Computed values

Hf₂MgScN (P4/mmm, tetragonal)
functional: r2SCAN
Hf–N nearest-neighbor distance: 2.22 Å
Sc–N nearest-neighbor distance: 2.25 Å
Sc–Mg nearest-neighbor distance: 3.14 Å

C₁₁H₁₁BrO₂ (P-1, triclinic)
functional: r2SCAN+rVV10
avg. Bader vol. (C): 9.7 Å³
avg. Bader vol. (H): 6.4 Å³
avg. Bader vol. (O): 16.0 Å³
avg. Bader vol. (Br): 37.5 Å³

Sn₂SrTe₃ (P-3m1, trigonal)
functional: r2SCAN+rVV10
valence-band separation E_v1 − E_v2: 1.15 eV

Pd9CuGa2 (P4/mmm)
functional: r2SCAN
ΔE_f: -0.31 eV atom⁻¹